Simulation summary

1. BaCoNiAs2 [I-4m2, No. 119], (100) surface plane, thickness t = 4.0 Å: DFT (LDA) work function 4.40 eV
2. Cd3SSeTe [Imm2, No. 44], (010) surface plane, thickness t = 8.9 Å: DFT-PBE electron affinity 4.28 eV
3. HfZr [P-6m2], (11-20) surface, 4.8 Å film: DFT-PBEsol work function 3.37 eV
4. CrOCl [Pmmn, No. 59]: rev-vdW-DF2 volume 15.8 Å³ per atom
5. cubic PdS2: DFT-PBEsol (remark: doubtful: it includes the strain energy of another functional's geometry) energy of formation -0.30 eV per atom [experiment: PdS2 (Pbca): formation enthalpy -19.4 kcal/mol, or -0.28 eV/atom (298 K)]
6. LiF, Cd(Li), on 1 of 16 sublattice sites: DFT-PBE calculated widest gap near the Fermi level 5.148 eV, calculated gap between filled and empty levels 0.000 eV [experiment: undoped LiF (NaCl structure, Fm-3m): band gap 13.6 eV]
7. ordered Hf0.5Zr0.5O2 [Pc, No. 7], neutral V(Zr), cell size N_atoms = 24: DFT-PBEsol calculated widest gap near the Fermi level 3.683 eV, calculated gap between filled and empty levels 0.000 eV
8. ordered Sn0.75Ge0.25O2 [P2/m, No. 10], neutral Ge(Sn) (site 2 of 2), 24-site supercell, all Δμ = 0 relative to the elemental phases: revPBE+SOC (remark: doubtful: it includes the strain energy of another functional's geometry) defect formation energy 0.02 eV
9. ordered In0.4Ga0.4Al0.2As [R3m, No. 160]: DFT-PBEsol shear modulus (Hill average) 32.39 GPa, Young's modulus (Hill average) 82.92 GPa, elastic constant C11 109.5 GPa, elastic constant C12 42.24 GPa, elastic constant C13 33.98 GPa, elastic constant C33 126.1 GPa
10. In2AlAs3 [I-4m2, No. 119], (100) surface plane, thickness t = 10.5 Å: r2SCAN+D3(BJ) electron affinity 4.11 eV
11. HfTi2NiSi4 [Pm, No. 6]: MS2 (remark: doubtful: it includes the strain energy of another functional's geometry) energy of formation -0.42 eV per atom
12. RuIrPtNiAl4 [Pmmm, No. 47], Ag(Pt), on 1 of 4 sublattice sites: DFT-PBEsol substitution energy 1.99 eV
13. PTaO4 [Cmmm, No. 65]: DFT-PBEsol volume 9.5 Å³ per atom
14. In2AgAu5O4 [Pm, No. 6]: SevenNet-0 (machine-learned potential) volume 18.2 Å³ per atom
15. PdInSn2 [P-3m1], (11-20) surface, 4.5 Å film: PET-OMat-S (machine-learned potential) surface energy 0.51 J/m²
16. BaCuCoAs2 [I-4m2, No. 119]: PET-OMat-S (machine-learned potential) lowest optical phonon at the zone centre (negative if imaginary) 76.41 cm⁻¹